{"compound": "Cs2HgTl2Te2", "space_group": "C2/m", "method": "HSE", "calculated least direct gap [eV]": 1.46, "calculated band gap with spin-orbit coupling [eV]": 0.89, "calculated least direct gap with spin-orbit coupling [eV]": 1.31}
{"compound": "orthorhombic LaTaO4", "method": "GW (G0W0 from r2SCAN)", "calculated least direct gap [eV]": 5.65, "quasiparticle weight at valence top": 0.76, "quasiparticle weight at conduction bottom": 0.81, "calculated band gap with spin-orbit coupling [eV]": 5.41, "calculated least direct gap with spin-orbit coupling [eV]": 5.60}
{"compound": "inverse spinel NiMn2O4", "space_group": "Imma", "method": "r2SCAN+U", "calculated least direct gap [eV]": 0.93}
{"compound": "VS2", "space_group": "Fmm2", "method": "HSE", "calculated least direct gap [eV]": 0.93}
{"compound": "LaNiBi", "space_group": "F-43m", "method": "HSE", "calculated least direct gap [eV]": 1.38, "calculated band gap with spin-orbit coupling [eV]": 0.37, "calculated least direct gap with spin-orbit coupling [eV]": 0.93}
{"compound": "Ac2PH2Br", "space_group": "P-3m1", "method": "HSE", "calculated least direct gap [eV]": 2.28, "calculated band gap with spin-orbit coupling [eV]": 2.27, "calculated least direct gap with spin-orbit coupling [eV]": 2.27}
{"compound": "Cs3Cd2GeBr9", "space_group": "P-3m1", "method": "r2SCAN+rVV10", "calculated least direct gap [eV]": 2.25}
{"compound": "As2TeSe2", "space_group": "C2/m", "measured": "As2TeSe2 (amorphous): optical gap = 1.01 eV (optical absorption edge)", "method": "GW (G0W0 from r2SCAN)", "calculated least direct gap [eV]": 1.15, "quasiparticle weight at valence top": 0.76, "quasiparticle weight at conduction bottom": 0.77, "calculated band gap with spin-orbit coupling [eV]": 0.97, "calculated least direct gap with spin-orbit coupling [eV]": 1.10}
{"compound": "YPdF6", "space_group": "P-1", "method": "HSE", "calculated least direct gap [eV]": 2.81}
{"compound": "Al2MoO6", "space_group": "P4_2/mnm", "method": "HSE", "calculated least direct gap [eV]": 2.21, "calculated band gap with spin-orbit coupling [eV]": 2.21}
{"compound": "Tl2ZnSnSe4", "space_group": "I-42m", "method": "HSE", "calculated least direct gap [eV]": 0.96, "calculated band gap with spin-orbit coupling [eV]": 0.76, "calculated least direct gap with spin-orbit coupling [eV]": 0.76}
{"compound": "Ca4(CN2)N2", "space_group": "Pnma", "method": "HSE", "calculated least direct gap [eV]": 2.79, "calculated band gap with spin-orbit coupling [eV]": 2.79}